DFT results

PBEsol gives In₂GeS (I4̄2d, tetragonal) a c44 of 28.72 GPa, a largest normal-mode wavenumber at the simulation cell's Brillouin-zone center of 241.5 cm^-1, a Voigt-Reuss-Hill Poisson ratio ν_VRH of 0.316, a v_L (polycrystal) of 3.925 km s⁻¹, a polycrystalline shear wave velocity of 2.034 km s⁻¹ and a Θ_D (elastic) of 224.7 K.